Calculated properties

Formula  System  Theory  Remark  Result
amorphous In-Ga oxide (In:Ga = 1:1)  O atom (bonded to 4 In; 2.52 Å from the defect) at an O vacancy holding one H (charge -1; as H on metal; the missing O was bonded to 4 In; nearest metals In at 2.0 Å, In at 2.1 Å, In at 2.3 Å, In at 2.4 Å and In at 3.8 Å)  LAK on r²SCAN geometries  such values missed their lab check; a learned potential made the glass; it may ionize in a larger cell; metals trap two of the electrons, and in HSE06 such forms are almost never as stable as charge +1  quadrupole coupling C_Q of ¹⁷O -3.06 MHz
amorphous oxide of In and Zn in the atomic ratio 5:1  O atom (bonded to 3 In; 2.88 Å from the defect) at interstitial H (charge +1; as a hydroxyl; nearest metals Zn at 2.4 Å, In at 2.7 Å, In at 2.8 Å, In at 3.0 Å and In at 3.5 Å)  HSE06 on r²SCAN geometries  such values missed their lab check; a learned potential made the glass; the sign means little, as η is near 1  quadrupole coupling C_Q of ¹⁷O 5.52 MHz
amorphous In-Ga-Zn-O (In:Ga:Zn = 5:1:3)  O atom (bonded to 2 In and 2 Zn; 3.68 Å from the defect) (the lower in coupling of 2 such) at interstitial H (charge -1; as a hydroxyl; nearest metals Zn at 2.5 Å, Zn at 2.8 Å, In at 2.8 Å, In at 2.8 Å and Zn at 2.8 Å)  LAK on r²SCAN geometries  such values missed their lab check; a learned potential made the glass; it may ionize in a larger cell; metals trap two of the electrons, and in HSE06 such forms are almost never as stable as charge +1; includes a lasting rearrangement of the glass; the sign means little, as η is near 1  quadrupole coupling C_Q of ¹⁷O -2.58 MHz
amorphous oxide of In and Zn in the atomic ratio 2:1  O atom (bonded to 3 In and 1 Zn; 3.25 Å from the defect) at interstitial H (charge -1; as a hydroxyl; nearest metals Zn at 2.3 Å, Zn at 2.4 Å, Zn at 2.7 Å, In at 2.7 Å and In at 3.0 Å)  HSE06 on r²SCAN geometries  such values missed their lab check; a learned potential made the glass; it may ionize in a larger cell; metals trap two of the electrons, and in HSE06 such forms are almost never as stable as charge +1; the sign means little, as η is near 1  quadrupole coupling C_Q of ¹⁷O 1.90 MHz
amorphous In-Ga-Zn-O (In:Ga:Zn = 4:1:1)  O atom (bonded to 2 In and 1 Ga; 2.73 Å from the defect) at an O vacancy (charge +2; the missing O was bonded to 4 In; nearest metals In at 2.0 Å, In at 2.3 Å, In at 2.5 Å, In at 2.6 Å and In at 3.1 Å)  LAK on r²SCAN geometries  such values missed their lab check; a learned potential made the glass; includes a lasting rearrangement of the glass  quadrupole coupling C_Q of ¹⁷O 2.71 MHz
amorphous In-Ga-Zn-O (In:Ga:Zn = 2:3:1)  O atom (bonded to 2 Ga and 1 Zn; 3.22 Å from the defect) at interstitial H (charge +1; as a hydroxyl; nearest metals Ga at 2.6 Å, In at 2.7 Å, In at 2.7 Å, Zn at 3.2 Å and Ga at 3.2 Å)  r2SCAN  such values missed their lab check; a learned potential made the glass; includes a lasting rearrangement of the glass  quadrupole coupling C_Q of ¹⁷O 5.20 MHz; field-gradient asymmetry η 0.48
amorphous In-Ga oxide (In:Ga = 1:2)  O atom (bonded to 3 In; to 3 In and 1 Ga without the defect; 2.59 Å from the defect) at interstitial H (charge -1; as a hydroxyl; nearest metals Ga at 2.3 Å, In at 2.5 Å, In at 2.5 Å, In at 2.8 Å and Ga at 3.1 Å)  HSE06 on r²SCAN geometries  such values missed their lab check; a learned potential made the glass; metals trap two of the electrons, and in HSE06 such forms are almost never as stable as charge +1; includes a lasting rearrangement of the glass  quadrupole coupling C_Q of ¹⁷O 4.88 MHz
amorphous oxide of Ga and Zn in the atomic ratio 1:1  O atom (bonded to 2 Ga and 1 Zn; to 2 Ga and 2 Zn without the defect; 2.29 Å from the defect) at an O vacancy (charge +2; the missing O was bonded to 2 Ga and 2 Zn; nearest metals Ga at 2.2 Å, Zn at 2.4 Å, Zn at 2.5 Å, Ga at 2.6 Å and Ga at 3.2 Å)  HSE06 on r²SCAN geometries  such values missed their lab check; a learned potential made the glass  quadrupole coupling C_Q of ¹⁷O 5.38 MHz
amorphous In-Ga-Zn oxide (In:Ga:Zn = 1:3:2)  O atom (bonded to 1 Ga and 2 Zn at 1.80 to 1.99 Å), defect-free, quenched sample 8  r2SCAN  such values missed their lab check; a learned potential made the glass  quadrupole coupling C_Q of ¹⁷O 3.76 MHz; field-gradient asymmetry η 0.67
amorphous In-Zn oxide (In:Zn = 1:5)  O atom (bonded to 2 In and 2 Zn; 2.67 Å from the defect) at an O vacancy holding one H (charge -1; as H on metal; the missing O was bonded to 1 In and 3 Zn; nearest metals Zn at 1.7 Å, Zn at 1.9 Å, In at 2.1 Å, Zn at 2.6 Å and Zn at 2.9 Å)  r2SCAN  such values missed their lab check; a learned potential made the glass; it may ionize in a larger cell; metals trap two of the electrons, and in HSE06 such forms are almost never as stable as charge +1  quadrupole coupling C_Q of ¹⁷O 3.33 MHz; field-gradient asymmetry η 0.76
amorphous In-Ga-Zn-O (In:Ga:Zn = 2:1:3)  O atom (bonded to 2 In and 2 Zn at 1.99 to 2.22 Å), quenched structure 3, no defects  HSE06 on r²SCAN geometries  such values missed their lab check; a learned potential made the glass  quadrupole coupling C_Q of ¹⁷O -3.86 MHz
amorphous oxide of Ga and Zn in the atomic ratio 2:1  O atom (bonded to 2 Ga and 1 Zn; 2.46 Å from the defect) at interstitial H (charge +1; as a hydroxyl; nearest metals Ga at 2.3 Å, Zn at 2.4 Å, Ga at 2.5 Å, Ga at 2.5 Å and Zn at 2.6 Å)  LAK on r²SCAN geometries  such values missed their lab check; a learned potential made the glass  quadrupole coupling C_Q of ¹⁷O 5.05 MHz
amorphous oxide of In and Ga in the atomic ratio 1:5  O atom (bonded to 3 Ga at 1.83 to 1.99 Å), quenched structure 7, no defects  HSE06 on r²SCAN geometries  such values missed their lab check; a learned potential made the glass; the sign means little, as η is near 1  quadrupole coupling C_Q of ¹⁷O -5.05 MHz
amorphous In-Ga-Zn-O (In:Ga:Zn = 1:2:1)  O atom (bonded to 2 Ga and 1 Zn at 1.83 to 1.96 Å), quenched structure 8, no defects  r2SCAN  such values missed their lab check; a learned potential made the glass  quadrupole coupling C_Q of ¹⁷O 5.04 MHz; field-gradient asymmetry η 0.35
amorphous oxide of Ga and Zn in the atomic ratio 1:5  O atom (bonded to 1 Ga and 2 Zn; 3.20 Å from the defect) at an O vacancy with one H 2.1 Å away (charge -1; as H on metal; the missing O was bonded to 1 Ga and 2 Zn; the metals nearest to the vacant site are Ga at 1.4 Å, Zn at 1.7 Å, Zn at 1.7 Å, Zn at 2.9 Å and Ga at 3.2 Å)  HSE06 on r²SCAN geometries  such values missed their lab check; a learned potential made the glass; metals trap two of the electrons, and in HSE06 such forms are almost never as stable as charge +1  quadrupole coupling C_Q of ¹⁷O 5.35 MHz
amorphous In-Ga-Zn-O (In:Ga:Zn = 1:1:2)  O atom (neighbours Zn at 1.92 Å (which has 4 O), Zn at 1.96 Å (3 O), Zn at 1.98 Å (3 O), In at 2.20 Å (5 O); 2.82 Å from the defect) at an O vacancy holding two H (charge 0; as two H on metals; the missing O was bonded to 1 Ga and 2 Zn; nearest metals Ga at 1.9 Å, Zn at 1.9 Å, Zn at 2.1 Å, Zn at 3.1 Å and Ga at 3.3 Å)  LAK on r²SCAN geometries  such values missed their lab check; a learned potential made the glass  quadrupole coupling C_Q of ¹⁷O -2.59 MHz; field-gradient asymmetry η 0.42